Computed values

0.5 ML O(3-fold hollow)/Mo(110)-(2×1), surface Mo atom (bonded to 2 O and 10 Mo, and to Cl of the adsorbate; 1.1 Å below the adsorbate-free surface's top heavy atom; one of 2 alike) beside reacted MoCl5 (split into Cl4Mo (on Mo and O) and Cl (on Mo)), 0.89 nm⁻² coverage by PBEsol ΔSCF on r2SCAN+rVV10 geometries (remark: its lab check passed, but had no case like this; other products may be lower) → Mo 3d5/2 BE (vs. E_F, one-point calibration to experiment) 228.20 eV, Mo 3d5/2 relative binding energy (substrate line set to zero) 0.30 eV